Crystal  Case  Method  Remark  Ground-state QTAIM charge of Rh [e]  net Bader charge of the core-ionized rhodium atom, core-hole charge included [e]
Rh(111) (clean surface)  surface Rh atom (bonded to 9 Rh, and to C of the adsorbate; 0.1 Å above the adsorbate-free surface's top heavy atom; one of 2 alike) beside intact adsorbed Pt(MeCp)Me3, coverage 1.01 per nm²  r2SCAN on r2SCAN+rVV10 geometries  partly dissociated, with a bond stretched by over 18%  0.04  -0.09